Simulation summary

Task: estimate the GGA-PBEsol result for CeScSi (space group I4/mmm, no. 139).
Answer: formation energy per atom -0.51 eV atom⁻¹

Q: What does MACE-MPA-0 (machine-learned potential) give for Co₂Ga₂Sr (space group P4/nmm, no. 129)?
A: The elastic stiffness c44 is 34.10 GPa, the isotropic Poisson ratio (VRH) is 0.323, the vL (polycrystal) is 4.061 km/s, the isotropic aggregate VS is 2.078 km/s and the ΘD (elastic) is 265.4 K.

Task: estimate the HSE result for Cd₄MgS₃Te₂ (space group I-4m2, no. 119).
Answer: average volume per atom 28.8 Å3/atom

Task: estimate the r2SCAN+SOC result for Pb substituting for Zr in Zr3O (space group P6322) (1 in 18) (remark: doubtful: it includes the strain energy of another functional's geometry).
Answer: substitution energy 0.95 eV

Q: What does LDA give for the (010) surface of Y6CSe3S2 (space group C2/m) (5.8 Å film)?
A: The N(E) within ~0.2 eV of EF is 0.722 states/eV per atom.

Q: What does GGA-PBEsol give for a (001) slab of AuPd₈Sn₂ (space group Immm, no. 71) (t_film = 6.0 Å)?
A: The surface energy is 1.65 J m⁻².

Q: What does LDA give for the (100) surface of Y3GeTe2 (space group Immm) (8.4 Å film) (remark: doubtful: it includes the strain energy of another functional's geometry)?
A: The surface energy is 1.19 J m⁻².

Q: What does r²SCAN give for a substitutional bismuth impurity at the cadmium site (Bi_Cd) (site 1 of 2) in CdHg₂Te₃ (space group Pm, no. 6) (1/4 substitution) (remark: doubtful)?
A: The substitution energy is 1.86 eV.